{"compound": "bare Si(100), with buckled dimers (p(2×2)) versus dried amorphous SiO2, with strained, exposed Si and 1.4 free OH per nm²", "system": "initial uptake of SnCl4 with no inhibitor, precursor at 10 Pa", "method": "transition-state theory on optB88-vdW//r2SCAN+rVV10 (no better than guessing on published processes)", "remark": "r2SCAN+rVV10 missed its lab check on sticking probabilities; first steps on ideal surfaces, not a film's selectivity; one patch of a glass that a learned potential made; the slab has a lower form; this approach missed its lab check on selectivity; uptake on bare Si may be too high", "log10 of the uptake rate on bare Si over that on dried SiO2 (250 °C)": 2.6, "log10 of the uptake rate on bare Si over that on dried SiO2 (400 °C)": 2.8, "log10 of the uptake rate on bare Si over that on dried SiO2 (550 °C)": 3.1}